Simulation summary

At the DFT-HSE06 level, Mg₂HfS₃O (Cm, #8) (remark: doubtful) shows a conduction-band effective mass of 1.57 m₀. According to DFT-r2SCAN, BaSr₄N₂S₂ (C2/m, #12) has a conduction-band effective mass of 0.34 m₀. At the rev-vdW-DF2 level, lanthanum yttrium copper oxide (LaYCu₂O₄) (P3̄m1, #164) ((1+1) SL) shows a conduction-band effective mass of 0.94 m₀. According to DFT-PBEsol, SrGeAs₂O₈ (C2/m, #12) has a conduction-band effective mass of 0.44 m₀. At the HSEsol+SOC level, Ge₂MgS₂Te (P3m1, #156) shows a conduction-band effective mass of 0.27 m₀. At the AM05 level, Ca3BSbO3 (P63/mmc) shows a conduction-band effective mass of 0.72 m₀. At the rVV10 level, LuHAt2 (P63/mmc) shows a conduction-band effective mass of 0.51 m₀. At the rSCAN level, barium lead telluride (BaPbTe₂) (R3̄m, #166) shows a conduction-band effective mass of 0.24 m₀. At the DFT-PBEsol level, Sc₂S₂Te (Immm, #71) shows a conduction-band effective mass of 0.51 m₀. At the DFT-r2SCAN level, GaAl₃P₃Sb (Cm, #8) shows a conduction-band effective mass of 0.19 m₀. According to r2SCAN-L, cesium potassium thallium fluoride (CsK₂TlF₄) (Cm, #8) has a conduction-band effective mass of 0.91 m₀. At the DFT (LDA) level, Cd3Zn2STe4 (Cm) shows a conduction-band effective mass of 0.06 m₀. At the r2SCAN+D3(BJ)-ATM level, CsHTe (P2₁/m, #11) shows a conduction-band effective mass of 0.68 m₀. At the DFT-r2SCAN level, sodium gallium chloride (Na₄GaCl₅) (C2/m, #12) shows a conduction-band effective mass of 1.47 m₀. At the DFT-PBEsol level, Cs₂TeCl₄Br₂ (I4/mmm, #139) shows a conduction-band effective mass of 0.52 m₀. According to DFT-PBEsol, In₄AlAs₂P₃ (Imm2, #44) has a conduction-band effective mass of 0.05 m₀. According to DFT-r2SCAN, MgYNO (P4/mmm, #123) has a conduction-band effective mass of 0.30 m₀. According to LDA (VWN), Cu2ZnI2Cl2 (Cmm2) has a conduction-band effective mass of 0.24 m₀. At the DFT-PBEsol level, Cs₂Rb₂NaAg₃S₄ (Fmm2, #42) shows a conduction-band effective mass of 0.22 m₀. At the DFT-PBEsol level, lutetium indium niobium oxide (LuInNb₂O₈) (Cm, #8) shows a conduction-band effective mass of 1.43 m₀. At the DFT-PBEsol level, Cs₄Au₂HCl (P2/m, #10) (remark: doubtful) shows a conduction-band effective mass of 0.52 m₀. According to TASK, SnGeSTe (Cm, #8) has a conduction-band effective mass of 0.12 m₀. At the BLYP level, scandium indium nitride (ScInN₂) (Pmmn, #59) shows a conduction-band effective mass of 0.90 m₀. At the DFT-r2SCAN level, magnesium zinc selenide (Mg₄ZnSe₅) (I4̄m2, #119) shows a conduction-band effective mass of 0.20 m₀. According to PBEsol+SOC, GaAl₂PAs₂ (I4̄m2, #119) (remark: doubtful) has a conduction-band effective mass of 0.33 m₀. According to optPBE-vdW, CsKTeBr4I2 (I-4m2) has a conduction-band effective mass of 0.36 m₀. At the LMBJ level, MgSbSe₂I (C2/m, #12) shows a conduction-band effective mass of 0.39 m₀. According to DFT-PBEsol, MgCd₃SeS₃ (Amm2, #38) has a conduction-band effective mass of 0.13 m₀. According to DFT-r2SCAN, CdB₂TiO₆ (R3̄, #148) has a conduction-band effective mass of 2.35 m₀. At the HLE16 level, cesium beryllium arsenide (CsBeAs) (P6̄m2, #187) shows a conduction-band effective mass of 0.44 m₀. At the DFT (LDA) level, sodium lithium oxide (NaLiO₂) (P6₃/mmc, #194) shows a conduction-band effective mass of 0.56 m₀. According to DFT (LDA), AlGeTe (R3̄m, #166) has a conduction-band effective mass of 0.07 m₀.